DFT results

compound, functional, remark, shortest adsorbate-to-substrate Cl–Hf bond distance [angstrom], shortest adsorbate-to-substrate Si–Hf bond distance [angstrom], largest Cl-Si bond length inside the adsorbate [angstrom], r(Si–Si) within the adsorbate [angstrom]
adsorbed SiCl2SiCl3 on the silicon-terminated (210) surface of HfSi (indexed with b < c < a), rev-vdW-DF2, "some starts fell apart, so it may be short-lived", 2.73, 2.55, 2.26, 2.41